DFT results

formula; space group; system; functional; remark; result
bare amorphous Al2O3; -; "surface O atom (bonded to H and 2 Al; donating an H bond to O; level with the adsorbate-free surface's top heavy atom) beside reacted acetic acid (split into C2H3O2 (on Al) and H (on O)), coverage 0.90 per nm²"; r²SCAN+rVV10; "one small patch, and a learned potential made the glass; other products may be lower"; "d(O–H) 1.02 angstrom; smallest bonded O–Al distance 1.80 angstrom; longest O–Al bond 1.87 angstrom; length of the hydrogen bond donated to oxygen, measured between H and the acceptor 1.58 angstrom"
amorphous GaZnO_x (Ga/Zn = 1/1); -; Zn atom (bonded to 5 O at 2.01 to 2.25 Å), undefected host, quenched structure no. 7; r²SCAN with semicore states; "such values missed their lab check; a learned potential made the glass"; ⁶⁷Zn NMR quadrupolar coupling parameter C_Q 16.0 MHz
alpha-quartz silicon dioxide; P3₂21, trigonal; defect pair of substitutional Zr on the Si site and F in an interstitial position, charge 0, spin 1/2, about C1 symmetry, nucleus: O with 1 Si at 1.67 Å and 1 Zr at 2.16 Å, with the most spin; DD-PBE0 on HSE06 geometries; -; "¹⁷O isotropic hyperfine coupling constant -55.7 MHz; axial component of the ¹⁷O hyperfine tensor, (A∥ − A_iso)/2 -128 MHz; e²qQ/h for ¹⁷O -12.4 MHz; net unpaired spin inside the atomic Voronoi polyhedron 0.803 electrons"
bond cleavage in SiH₃Cl* giving SiH₂Cl* + H* on Si-terminated C54-TiSi₂(111) after preadsorption of 15.4 F atoms nm⁻²; -; in-plane cell area 1.36 nm²; rev-vdW-DF2; "the layer has a lower arrangement that the search missed; the barrier may be too high, as the path starts above the reactants' lowest state; the surface itself rearranges; counts from the reactant's rearranged layer; the top may be too high, as its layer is in a higher form than the reactant's; may include a further rebuilding of the surface"; "Si-H bond length in the transition state (breaking bond) 1.87 angstrom; abs(ν_imag) at the TS, rigid slab 268 cm^-1; net Bader charge of the adsorbate at the transition state -0.21 e; ZPE difference between transition state and initial state -0.04 eV"
aluminum antimonide; -; substitutional Au on the Al site, optimal growth conditions for doping, Au at -0.42 eV and Al at -0.48 eV on a chemical-potential scale where the pure elements are 0; r²SCAN+rVV10 with HSE06 band edges; "the defect may not keep this charge in a larger cell; not checked against measurements"; formation energy at the VBM for charge state +1 2.05 eV
SiH2Cl2 adsorbed on Ru/Si-terminated CsCl-type RuSi(110) precovered with 3.1 PF3 per nm²; -; in-plane cell area 0.97 nm²; r²SCAN+rVV10//rev-vdW-DF2; "the same calculation in rev-vdW-DF2 missed its lab check on clean surfaces; it may split as it lands"; adsorption energy, with more negative values meaning stronger binding -1.41 eV
magnesium aluminum oxide spinel; -; substitutional Bi on the Al site, using elemental reference phases for the atomic chemical potentials; rev-vdW-DF2 with HSE06 band edges; not checked against measurements; "formation energy (EF = Eg/2) 8.07 eV; thermodynamically stable charge state at EF = E_VBM + Eg/2 0.00 e"
Rh(CH₂CHCH₂)₃ adsorbed on Rh(211) with a precoverage of 7.9 NH nm⁻²; -; in-plane cell area 1.78 nm²; RPBE//rev-vdW-DF2; "the same calculation in rev-vdW-DF2 missed its lab check on clean surfaces; an adsorbed state may be short-lived"; adsorption energy, with more negative values meaning stronger binding 1.02 eV